monoclinic CrCuO₄ (space group C2/c), neutral Cu vacancy, 36-atom supercell, referenced to the pure elements; PBEsol; formation energy 2.5 eV
rhombohedral IrO₃ (space group R-3c), neutral O self-interstitial, 32-atom supercell, O-rich conditions; LDA (remark: doubtful: it includes the strain energy of another functional's geometry); formation energy 1.5 eV